DFT results

1. hexagonal VB2, sulfur substitutional on boron, site fraction 1/16: r2SCAN meta-GGA density of states within about 0.4 eV of the Fermi level 0.511 states/eV per atom
2. α-Po(110), slab thickness = 11.7 Å: SOGGA (remark: doubtful: it includes the strain energy of another functional's geometry) surface energy 0.4 J/m2
3. Ta-W compound Ta13W3 (#38), neutral tantalum vacancy (site 3 of 7), 32-atom simulation cell: DFT (PBEsol) density of states within about 0.4 eV of the Fermi level 1.071 states/eV per atom
4. S5 Se1 Sr6 (#12), barium substitutional on strontium (site 1 of 2), site fraction 1/24: SevenNet-l3i5 (machine-learned potential) substitution energy 0.2 eV
5. As1 Sc1 Te1 (#129), phosphorus substitutional on arsenic, site fraction 1/8: DFT-LDA substitution energy 0.1 eV
6. Ge1 Pt1 S1 (#29): HSE06 hybrid DFT calculated band gap 1.4 eV
7. La3NbO7 (lanthanum niobium oxide) (#63): r2SCAN meta-GGA formation energy -3.6 eV/atom
8. C2 Hf1 N3 Ti4 (#107), zirconium substitutional on hafnium, site fraction 1/5: DFT (PBEsol) substitution energy 0.2 eV
9. La-Zn-Ga compound LaZn5Ga7 (#5), neutral oxygen interstitial, 26 atoms per supercell, pure elements as reference: DFT-LDA (remark: doubtful: it includes the strain energy of another functional's geometry) formation energy -2.6 eV
10. Sb2 Te1 Y3, (10-10) film, t_film ≈ 11 Å, surface ∥ parent {211}_cubic, outermost Y → Sc: HSE06 hybrid DFT calculated band gap 0.0 eV
11. Sc-Zn-Ga compound Sc3Zn7Ga2 (#12): MACE-MPA-0 (machine-learned potential) shear modulus (Hill average) 39.26 GPa, Young's modulus (Hill average) 101.0 GPa, Poisson's ratio (Hill average) 0.286, longitudinal speed of sound in a polycrystal 4.643 km/s, transverse speed of sound in a polycrystal 2.540 km/s, elastic Debye temperature 330.3 K
12. In4GaAs3Sb2 (Cm), (010) surface, 8.7 Å film: PBEsol+D3(BJ) (remark: doubtful: it includes the strain energy of another functional's geometry) surface energy 0.7 J/m2
13. Pd-Cu-Sn compound Pd2CuSn (#123), bismuth substitutional on tin, site fraction 1/8: DFT (PBEsol) (remark: doubtful) substitution energy 1.4 eV
14. Sc-Hf-Ir compound Sc2HfIr2 (#164): DFT (PBEsol) volume 19 Å³/atom
15. Ba3ZrRu2O9 (barium zirconium ruthenium oxide) (#194), chromium substitutional on ruthenium, site fraction 1/4: MS0 density of states within about 0.4 eV of the Fermi level 0.403 states/eV per atom, spin polarisation near the Fermi level 3.92 %, net spin moment of the cell 2.183 μB, largest spin moment on one atom 2.461 μB
16. Ca-Au-In compound CaAu2In2, (100) film, ≈9-Å-thick layer with the outermost In substituted by Ge, indices in the ordered crystal's lattice basis: r2SCAN meta-GGA work function 4.0 eV
17. SrGa2S4 (strontium gallium sulfide) (#66), antimony substitutional on sulfur (site 1 of 2), site fraction 1/32: optB88-vdW calculated widest gap near the Fermi level 1.549 eV, calculated gap between filled and empty levels 0.379 eV; vs experiment: undoped SrGa2S4 (orthorhombic, Fddd): band gap 4.4 eV
18. Ti2TaNbO8 (titanium tantalum niobium oxide) (#71): HSE06 hybrid DFT (remark: doubtful: it includes the strain energy of another functional's geometry) formation energy -2.9 eV/atom
19. Mg3CdB8 (magnesium cadmium boride) (#191): HSE06 hybrid DFT density of states within about 0.4 eV of the Fermi level 0.158 states/eV per atom
20. As1 Ca1 N1 Sr2 (#74), bismuth substitutional on arsenic, site fraction 1/8: SevenNet-l3i5+D3(BJ) (machine-learned potential) substitution energy 0.4 eV
21. Hf-Pt-Ni-Zn compound HfPtNiZn (#119), (100)-oriented surface, slab thickness = 4.0 Å: HSE06 hybrid DFT work function 4.2 eV
22. Rb1 S1 Se2 Sn1 (#2), phosphorus substitutional on selenium (5-fold site), site fraction 1/12: DFT (PBEsol) net spin moment of the cell 1 μB, largest spin moment on one atom 0.307 μB
23. Pt-Ni-Al compound PtNiAl2 (#225), (110)-oriented surface, slab thickness = 8.4 Å: HSE06 hybrid DFT calculated band gap 0.0 eV
24. orthorhombic CuGeO3, platinum substitutional on germanium, site fraction 1/8: r²SCAN+D3(BJ) (remark: not the ground state) largest spin moment on one atom 0.707 μB